DFT results

orthorhombic TaW3Se8 in Pmm2, no. 25, neutral missing Se atom (site 4 of 4), 24-atom cell by GFN1-xTB (tight binding) → mean density of states in a window of roughly ±0.4 eV centred on EF 0.326 states/eV per atom
Si5CGe4 in R3m, (11-20) surface, 5.6 Å film by GGA-PBEsol → mean density of states in a window of roughly ±0.2 eV centred on EF 0.318 states/eV per atom
(0001) trigonal Te surface in P3121, no. 152, 4.0 Å film by GGA-PBEsol → workfunction 4.16 eV [measured: Te (P3121): work function = 4.73 eV (thermal work function)]
(001) monoclinic Ni3Al4 surface in C2/m, no. 12, 4.5 Å film by GGA-PBEsol → surface energy γ 1.65 J m⁻²
cubic Ag2O by LDA (remark: doubtful: it includes the strain energy of another functional's geometry) → ΔEf -0.05 eV atom⁻¹ [measured: formation enthalpy = -31.1 kJ/mol (298.15 K)]
(10-10) NiAs-type VP surface in P63/mmc, no. 194, 5.3 Å film by GGA-PBEsol → mean nearest-neighbour distance 2.339 Å, film thickness t from the outermost nuclear positions 4.627 Å, shortest interatomic distance 2.326 Å
rhombohedral Zn2SSe in R3m, no. 160 by GGA-PBEsol → volume per atom 20.7 Å³ per atom
rhombohedral Bi in R-3m by GGA-PBEsol → lattice parameter a 4.525 Å, cell parameter along the c axis 11.62 Å, mass per unit volume 10.11 g/cm³, mean nearest-neighbour distance 3.078 Å, shortest interatomic distance 3.078 Å [measured: a = 4.54, c = 11.84 Å (A7, hexagonal axes), density = 9.8 g/cm³ (A7, 293 K)]
rhombohedral Al2Bi2Te3 in R-3m, no. 166, Br atom occupying a Te lattice site (3-fold site), 1 in 12 by GGA-PBEsol → substitutional energy -0.64 eV
orthorhombic CrI2 in Cmc21, no. 36, freestanding sheet, 2 layers by LDA (remark: doubtful) → cleavage energy Ecl 0.23 J m⁻²
monoclinic InGa3AlPAs4 in Cm, no. 8 by r²SCAN → mass per unit volume 4.860 g/cm³, mean nearest-neighbour distance 2.441 Å, lattice parameter a 21.00 Å, b-axis lattice constant 4.034 Å, cell parameter along the c axis 5.710 Å, conventional unit-cell parameter β 105.7 deg
C40 TaSi2 in P6422, (0001) surface, 8.7 Å film by GGA-PBE → mean density of states in a window of roughly ±0.2 eV centred on EF 0.765 states/eV per atom